Calculated properties

Ti2NbRu6Al3 (P-3m1), (10-10) face, 3.7 Å thick layer
functional: rev-vdW-DF2
work function Φ: 4.44 eV

Zr2TaSe6 (R-3), ultrathin sheet, 1 ML
functional: LDA
work function Φ: 5.29 eV

MoCoNi2, thin (001)-oriented layer, t_film ≈ 8 Å, surface ∥ parent {0001}_hex, Pt replacing the outermost Co
functional: PBEsol
work function Φ: 5.36 eV

RuIr (Pmma), (001) surface, 4.7 Å film
functional: r2SCAN+rVV10
work function Φ: 5.42 eV

VMo4Si3, (101) film, about 11 Å thick (on the ordered crystal's own axes), with W for the outermost Mo
functional: r2SCAN
work function Φ: 4.46 eV

Ta2WGe6 (C222), (001) face, 6.7 Å thick layer
functional: SCAN+rVV10
work function Φ: 4.38 eV

ZrPS (P4/nmm), (100) face, 3.6 Å thick layer
functional: HSE06
remark: doubtful: this k-mesh is coarse for a metal
work function Φ: 4.70 eV

MnFe2Ni3 (P4/mmm), (101) face, 4.8 Å thick layer
functional: r2SCAN
work function Φ: 4.30 eV